Calculated properties

MoSe2 (2H polytype, P63/mmc) containing 3.2×10²⁰ As atoms per cm³ on 1% of its Se lattice sites, bulk layered crystal, periodic array of neutral dopants, at the undoped r2SCAN+rVV10 lattice, site symmetry 3m / r²SCAN+rVV10 (remark: not checked against measurements) / ⟨d_NN⟩ around As: 2.542 angstrom / shift of As away from its nominal lattice site: 0.03 angstrom / mean undoped-host bond length at the substitution site: 2.530 angstrom
MoS2 (2H polytype, P63/mmc) containing 3.7×10²⁰ As atoms per cm³ on 1% of its S lattice sites, bulk layered crystal, periodic array of neutral dopants, at the undoped r2SCAN+rVV10 lattice, site symmetry 3m / r²SCAN+rVV10 (remark: not checked against measurements) / ⟨d_NN⟩ around As: 2.542 angstrom / shift of As away from its nominal lattice site: 0.19 angstrom / mean undoped-host bond length at the substitution site: 2.405 angstrom
4H-SiC (P63mc) with As on 2.78% of the Si sites (1.3×10²¹ cm⁻³), periodic array of neutral dopants, site beside 4 C (quasi-cubic), at the undoped r2SCAN lattice, site symmetry 3m / r2SCAN (remark: not checked against measurements; another form is close in energy, and other methods may prefer it) / ⟨d_NN⟩ around As: 1.929 angstrom / shortest nearest-neighbour bond length at the arsenic atom: 1.929 angstrom / longest As nearest-neighbor bond length: 1.930 angstrom / shift of As away from its nominal lattice site: 0.01 angstrom / mean undoped-host bond length at the substitution site: 1.885 angstrom / mean stress-free linear lattice strain: 0.131 %
hexagonal WS2 (2H, P63/mmc) with 6.25% As occupancy of the S site (2.3×10²¹ As atoms/cm³), bulk layered crystal, periodic array of neutral dopants, at the undoped r2SCAN+rVV10 lattice, site symmetry 3m / r²SCAN+rVV10 (remark: not checked against measurements) / ⟨d_NN⟩ around As: 2.535 angstrom / shift of As away from its nominal lattice site: 0.19 angstrom / mean undoped-host bond length at the substitution site: 2.409 angstrom